When Nb₂Cd₃SbP₃ (R3m, No. 160) is calculated with r2SCAN meta-GGA (remark: doubtful: the cell and its end members may not have kept one structure), the energy of mixing from Nb2Cd3P4 and Nb2Cd3Sb4 in the P-43m structure is -15.12 meV/atom.